DFT results

At the r2SCAN+rVV10 level, a nonpolar o-phase (Pbcn) ZrO2 (011) film with 3 layers of metal ions and vacuum on both sides (orientation given in the axes of a 5.0 × 5.6 × 5.2 Å cell, both faces clean) (remark: not checked against measurements; the Pbcn crystal isn't quite a minimum; the film left that phase as it relaxed, and what it became depends on the search) shows a surface excess energy per unit area relative to the parent crystal, averaged over both sides of 1.621 J m⁻², a ΔE_tot w.r.t. the bulk P21/c phase of 1438.7 meV per cation and an absolute vacuum-level difference between the two surfaces of 0.00 eV.
At the one-shot HSE06 on r2SCAN+rVV10 orbitals and geometries level, a freestanding Hf0.5Zr0.5O2 membrane with (111) faces and 5 cation layers, derived from the polar oIII polymorph (Pca2_1) (unpassivated surfaces, -1.5% equibiaxial strain, polar direction c, Hf and Zr ordered in alternate layers) (remark: not checked against measurements; includes the effect of the field from its faces' net charge) shows a (E_slab − N·E_bulk)/(2A), with E_bulk at the same strain as the slab of 1.230 J m⁻² and an excess energy over the strain-free bulk monoclinic polymorph (P21/c) of 423.2 meV per cation.